With PBEsol, we obtain for Ca2TiMoO6 in P4/mmm a density of states at the Fermi level of 0.237 states/eV per atom. Calculations on GeO2 in Fm-3m with r2SCAN yield a density of states at the Fermi level of 0.010 states/eV per atom. Calculations on Se in C2/m (at 1.5 GPa) with PBE+D2 (remark: doubtful: the k-mesh, or the interpolation on it, may be too coarse) yield a density of states at the Fermi level of 0.092 states/eV per atom. With SCAN, we obtain for face-centered cubic Sn a density of states at the Fermi level of 0.512 states/eV per atom, an average v_F of 15.60 10⁵ m/s, an elastic stiffness coefficient c11 of 32.94 GPa, an elastic stiffness coefficient c12 of 47.65 GPa and an elastic stiffness coefficient c44 of 7.49 GPa.